Calculated properties

| formula | space group | system | theory | remark | result |
|---|---|---|---|---|---|
| ordered Hf₀.₅Zr₀.₅O₂ | No. 7 | substitutional S on the O site (S_O), O site, 2 Hf + 2 Zr neighbours at a mean 2.19 Å, net moment 0 μB at charge +6 and 1 μB at charge +5 | HSE06 hybrid DFT | it has rearranged away from the named sites; one charge is never the lowest (negative U); an unsure charge correction; a lower structure may be missing; such values missed their lab check | relaxation energy in charge state +6, from the equilibrium geometry of charge state +5 2.55 eV; Huang–Rhys S of the final charge state +6 after a vertical transition at the geometry of charge state +5 43; ħΩ (charge +6, +6/+5 configuration coordinate) 58 meV; relaxation energy in charge state +5, from the equilibrium geometry of charge state +6 1.50 eV; Huang–Rhys S of the final charge state +5 after a vertical transition at the geometry of charge state +6 46; ħΩ (charge +5, +6/+5 configuration coordinate) 29 meV |
| cubic scandium(III) oxide | - | substitutional F on the O site (F_O), total magnetic moment 1 μB for q = 0 and 0 μB for q = -1 | r2SCAN meta-GGA | one charge would lose its carrier to a band; such values missed their lab check | relaxation energy in charge state 0, from the equilibrium geometry of charge state -1 0.85 eV; Huang–Rhys S of the final charge state 0 after a vertical transition at the geometry of charge state -1 18; ħΩ (charge 0, 0/-1 configuration coordinate) 40 meV; ħΩ (charge -1, 0/-1 configuration coordinate) 37 meV; photoluminescence linewidth at 0 K for recombination of a valence-band hole with the defect in charge state -1 0.53 eV |
| zinc-blende GaP | F-43m | vacancy of Ga, net spin 1 μB at charge -2 and 0 μB at charge -3 | DD-r²SCAN | such values missed their lab check | relaxation energy in charge state -2, from the equilibrium geometry of charge state -3 0.21 eV; Huang–Rhys S of the final charge state -2 after a vertical transition at the geometry of charge state -3 12; ħΩ (charge -2, -2/-3 configuration coordinate) 16 meV; relaxation energy in charge state -3, from the equilibrium geometry of charge state -2 0.30 eV; Huang–Rhys S of the final charge state -3 after a vertical transition at the geometry of charge state -2 16; ħΩ (charge -3, -2/-3 configuration coordinate) 18 meV |
| diamond-cubic germanium | No. 227 | substitutional Al impurity next to a substitutional Al impurity (Al_Ge–Al_Ge), total magnetic moment 0 μB for q = 0 and 1 μB for q = -1 | HISS | a lower electronic state was found; the pair isn't bound at some charges; such values missed their lab check | relaxation energy in charge state 0, from the equilibrium geometry of charge state -1 0.12 eV; Huang–Rhys S of the final charge state 0 after a vertical transition at the geometry of charge state -1 6.8; ħΩ (charge 0, 0/-1 configuration coordinate) 17 meV; relaxation energy in charge state -1, from the equilibrium geometry of charge state 0 0.28 eV; Huang–Rhys S of the final charge state -1 after a vertical transition at the geometry of charge state 0 9.4; ħΩ (charge -1, 0/-1 configuration coordinate) 29 meV |
| beta-Ga2O3 | C2/m | Ca on Ga's site next to a vacancy of O, on the Ga site with 4 O neighbours at a mean 1.84 Å and the O site with 3 Ga neighbours at a mean 1.91 Å, net spin 1 μB at charge +2 and 0 μB at charge +1, in a metastable form at charge +1 | r2SCAN meta-GGA | one charge would lose its carrier to a band; from an extrapolated curve; such values missed their lab check | relaxation energy in charge state +2, from the equilibrium geometry of charge state +1 0.91 eV; Huang–Rhys S of the final charge state +2 after a vertical transition at the geometry of charge state +1 26 |
| alpha-aluminium oxide | No. 167 | substitutional Pt on the Al site (Pt_Al), total magnetic moment 2 μB for q = -1 and 1 μB for q = -2 | DD-r²SCAN | one charge is never the lowest (negative U); such values missed their lab check | relaxation energy in charge state -1, from the equilibrium geometry of charge state -2 2.38 eV; Huang–Rhys S of the final charge state -1 after a vertical transition at the geometry of charge state -2 98; ħΩ (charge -1, -1/-2 configuration coordinate) 21 meV; relaxation energy in charge state -2, from the equilibrium geometry of charge state -1 1.84 eV; Huang–Rhys S of the final charge state -2 after a vertical transition at the geometry of charge state -1 99; ħΩ (charge -2, -1/-2 configuration coordinate) 15 meV |
| β-trisilicon tetranitride | No. 176 | substitutional O on the N site next to an interstitial H atom (O_N–Hᵢ), N sublattice position coordinated by 3 Si atoms, mean separation 1.73 Å, total spin magnetization 1 μB (charge state -1), 0 μB (charge state -2), metastable state of the -2 defect | HSE06 hybrid DFT | one charge is never the lowest (negative U); the pair isn't bound at some charges; from an extrapolated curve; such values missed their lab check | relaxation energy in charge state -2, from the equilibrium geometry of charge state -1 1.66 eV; Huang–Rhys S of the final charge state -2 after a vertical transition at the geometry of charge state -1 29 |
| hafnium orthosilicate | No. 141 | substitutional N on the O site (N_O), total magnetic moment 1 μB for q = +4 and 2 μB for q = +3 | HISS | it has rearranged away from the named sites; the same atoms are lower as another defect; one charge is never the lowest (negative U); the spin is unsure; such values missed their lab check | relaxation energy in charge state +3, from the equilibrium geometry of charge state +4 0.57 eV |